formula & case & functional & remark & result \\
\hline
initially bare rutile TiO2(110), after adsorbing 3.5 HBr per nm² & 1.15 nm² cell & r²SCAN+rVV10 & sensitive to the slab's thickness & mean Bader charge before the modification (surface Ti bonded to 1 Br of the added atoms) 2.33 e; mean Bader charge after the modification (surface Ti bonded to 1 Br of the added atoms) 2.29 e; mean length of the intact back bonds to O before the modification (surface Ti bonded to 1 Br of the added atoms) 1.911 Å; mean length of the intact back bonds to O after the modification (surface Ti bonded to 1 Br of the added atoms) 1.981 Å \\
initially bare NiAl(110), after adsorbing 13.0 O per nm² & 0.92 nm² cell & r²SCAN+rVV10 & a rebuilt layer, which a real surface needn't reach; r2SCAN+rVV10's magnetism here may be an artefact & mean Bader charge before the modification (surface Ni bonded to 1 O of the added atoms) -1.81 e; mean Bader charge after the modification (surface Ni bonded to 1 O of the added atoms) 0.06 e; mean length of the intact back bonds to Al before the modification (surface Ni bonded to 1 O of the added atoms) 2.481 Å; mean length of the intact back bonds to Al after the modification (surface Ni bonded to 1 O of the added atoms) 2.713 Å \\